DFT results

compound	case	theory	remark	a_iso(¹⁴N) [MHz]	nitrogen-14 anisotropic hyperfine parameter (A∥ − a)/2 [MHz]
wurtzite AlN	Ag at the Al position, charge 0, spin 1, about C1 symmetry, nucleus: N with 3 Al at 1.88 Å and 1 Ag at 2.17 Å, 3.42 Å from the atom with the most spin	r2SCAN on HSE06 geometries	in a test radical the isotropic part was over 25% off the all-electron value	15.6	9.70